Calculated properties

crystal, space group, case, method, remark, result
Aurivillius-phase Bi₂CaO₉Ta₂, No. 36, -, DD-r²SCANH with spin-orbit coupling, -, computed band gap 4.66 eV
Al₁₀O₁₆Zn, No. 160, -, r²SCAN+rVV10, -, heat of formation -3.23 eV atom⁻¹
Ba7Sr8CuO16, C2/m, -, r²SCAN0, the magnetic order is undecided, magnetization M 0.03 Bohr magnetons per atom
ErNiAl4, Cmcm, -, r²SCAN, -, average energy of a set of vacancies 1.35 eV
STi, No. 187, -, r²SCAN+rVV10, -, bulk modulus B0 153 GPa
TbDy2Pd, Pnma, (031) surface, GGA-PBEsol, -, work function φ 3.39 eV
CGaSc₂, No. 194, -, r²SCAN, -, shear modulus 55 GPa; Young's modulus 138 GPa
Al₄BaNi, No. 63, -, r²SCAN, -, magnetization M 0.00 Bohr magnetons per atom
(112̄4) AlScY surface, No. 194, -, r²SCAN, -, work function φ 3.41 eV
Cs₂GaNaP₂, No. 72, neutral gallium monovacancy, r²SCAN, -, change in total supercell magnetisation on introducing a vacancy 1 μB
(022̄1) FeMn₃Si₄ surface, No. 146, -, r²SCAN, -, surface energy γ 2.04 J/m²
CoMg₄Sc₂, No. 139, -, r²SCAN, -, magnetization M 0.00 Bohr magnetons per atom